Computed values

Crystal	System	Method	Remark	Stable charge across the gap of Si0.75Ge0.25 [e]
O vacancy with added H and OH near the interface of HfO2/SiO2 on Si0.75Ge0.25(001) strained to Si	in amorphous SiO2, 0.1 Å from interface 1, where SiO2 meets the top (001) surface of Si0.75Ge0.25	DFT-HSE06	one site in one model; shallow levels aren't counted; a lower structure may be missing	0.00
Si dangling bond (backed by three O) with added OH near the interface of SiO2 on Si0.75Ge0.25(110) strained to Si	distance from interface 2 into the amorphous SiO2: 4.3 Å	DFT-r2SCAN	one site in one model; shallow levels aren't counted; a lower structure may be missing	0.00